1. hydrogen-passivated silicon (111) surface, reaction SiHCl3(g) + H* → SiHCl2* + HCl(g) (exchange with a surface group; the two bonds swap partners) at a surface Si atom, 1.15 nm² surface cell: transition-state theory on HSE06-D3(BJ)//r2SCAN+rVV10 (remark: not checked against measurements) log10 of the first-order rate constant in s⁻¹ for barrier crossing from the adsorbed state at 800 °C 2.6, log10 of the first-order rate constant in s⁻¹ for barrier crossing from the adsorbed state at 1000 °C 4.1
2. Si(001)-(2×1) with first-layer atoms of Ge and all other surface sites capped by H, reaction Cl* + H* → HCl(g) (recombinative desorption; both atoms leave one Ge atom) with both atoms from the first of two neighbouring top atoms that aren't dimerised (GeH-Cl and GeH-H), surface cell area 2.36 nm²: transition-state theory on ωB97M-V//r2SCAN+rVV10 (remark: r2SCAN+rVV10 missed its lab check on barriers) decadic logarithm of the kinetic constant for passing over the barrier, k in s⁻¹, at 400 °C -1.9, decadic logarithm of the kinetic constant for passing over the barrier, k in s⁻¹, at 600 °C 1.7, decadic logarithm of the kinetic constant for passing over the barrier, k in s⁻¹, at 800 °C 4.0, decadic logarithm of the kinetic constant for passing over the barrier, k in s⁻¹, at 1000 °C 5.6
3. low-cristobalite SiO$_{2}$(101) with 4.9 single silanol groups per square nanometre, reaction O-Hf(C5H5)(NMe2)2* + H2S → O-Hf(C5H5)(NMe2)(SH)* + HNMe2 (co-reactant's ligand exchange; following O-H* + HfCp(NMe2)3 → O-Hf(C5H5)(NMe2)2* + HNMe2; the grafted Hf is bonded to one O of the surface), surface cell area 1.63 nm²: transition-state theory on r2SCAN+rVV10 (remark: this method missed its lab check on barriers; a lower path may exist) log₁₀ of the first-order rate constant for reaction from the adsorbed state, in s⁻¹, at 300 °C 7.6, log₁₀ of the first-order rate constant for reaction from the adsorbed state, in s⁻¹, at 400 °C 8.4